| Formula | Symmetry | System | Functional | Remark | Result |
|---|---|---|---|---|---|
| K2AgAs3Se6 | P21/c | Se vacancy, site 4e at 0.09 0.22 0.06 | r²SCAN+rVV10 with HSE06 band edges | further charges may be stable | photoluminescence linewidth at 300 K for recombination of a conduction-band electron with the defect in charge state +1 0.38 eV |
| (011) orthorhombic BaYCuSe3 surface | Cmcm | terminated by Cu over Se, from the bulk band edges | DFT-HSE06 | - | electron affinity (EA) 3.95 eV |
| (100) orthorhombic BaDy2NiO5 surface | Immm | terminated by BaDy2NiO5 over BaDy2NiO5, from the bulk band edges | DFT-HSE06 | 4f levels left out | electron affinity (EA) 0.91 eV |
| L10 MnGa | P4/mmm | neutral Mn vacancy, Mn-rich | DFT-r2SCAN | - | formation enthalpy 0.96 eV |
| orthorhombic SrY2O4 (strontium yttrium oxide) | Cmcm | Mg on the Y site | r²SCAN with HSE06 band edges | - | 0–0 transition energy for electron capture starting from charge state 0 3.35 eV; Franck–Condon shift for electron capture at charge 0 1.19 eV; mean phonon energy Eph for capture of an electron by the 0 charge state 45 meV; lower bound on the electron–phonon coupling strength (Huang–Rhys S) for electron capture at defect charge 0 26.4; classical ΔEb for nonradiative electron capture at charge 0 0.97 eV; peak photon energy emitted if electron capture by the 0 charge state is radiative 2.16 eV |
| Ni0.75Mg0.25O | Fm-3m | random alloy | r²SCAN+U | - | mixing energy per atom (ΔE_mix) -5.9 meV per atom; mixing enthalpy interaction parameter -0.063 eV per shared site; volumetric mass density 5.98 g/cm^3; relative volume of mixing ΔV_mix/V_Vegard -0.1 % |
| Cd5TeSe4 | P3m1 | (10-10) surface, ending in Cd5Te2Se3 over Cd5Se5, from the bulk band edges | DFT-HSE06 | - | electron affinity (EA) 4.80 eV |
| Zn0.125Mg0.875Al2O4 | Fd-3m | random alloy | DFT-r2SCAN | - | mixing energy per atom (ΔE_mix) -0.4 meV per atom; mixing enthalpy interaction parameter -0.023 eV per shared site; volumetric mass density 3.71 g/cm^3; relative volume of mixing ΔV_mix/V_Vegard 0.0 % |
| hexagonal InAlO3 | P6_3/mmc | native Al interstitial, Δμ at the growth limit of lowest defect ΔHf | r²SCAN with HSE06 band edges | further charges may be stable | formation energy with the Fermi level at midgap 3.21 eV |
| (101) tetragonal HfTi2Ni4Sb4 surface | I-42m | terminated by a half-occupied layer of Sb over Ni, from the bulk band edges | DFT-r2SCAN | - | electron affinity (EA) 3.98 eV |
| (001) triclinic Ba5Mo2N7 surface | P-1 | terminated by MoN over BaN, from the bulk band edges | DFT-r2SCAN | - | electron affinity (EA) 2.17 eV |
| monoclinic Li3SbO4 (lithium orthoantimonate) | P2/c | native Li interstitial | r²SCAN with HSE06 band edges | - | number of unpaired electrons in the +1 charge state 0.00; number of unpaired electrons in the 0 charge state 1 |
| cubic Zn4Se3S | P-43m | antisite S on the Zn sublattice | r²SCAN with HSE06 band edges | - | number of unpaired electrons in the +2 charge state 0.00; number of unpaired electrons in the +1 charge state 1; number of unpaired electrons in the 0 charge state 0.00; number of unpaired electrons in the -1 charge state 1; number of unpaired electrons in the -2 charge state 0.00 |
| triclinic Ti4GeSi7 | P-1 | neutral missing Ti atom, Ti-rich chemical potentials, position 2i, (x, y, z) = (0.0, 0.29, 0.45) | DFT-r2SCAN | - | energy of formation with atoms fixed at their unrelaxed positions 3.21 eV; variation of the total magnetic moment 0.0 μB |
| Cu3MgFe2O8 | R-3m | (11-20) surface, ending in half a plane of Cu2O4 over CuMgFe2O4 | DFT-r2SCAN | - | vertical relaxation of surface copper (negative towards the centre of the slab) -0.58 Å |
| monoclinic zirconia | - | Mg on the Zr site adjacent to Mg on the Zr site | DFT-HSE06 | the host may rearrange around Mg_Zr–Mg_Zr(0) | Eb (> 0 is attractive) for Mg_Zr^× + Mg_Zr^× -> (Mg_Zr–Mg_Zr)^× 1.15 eV |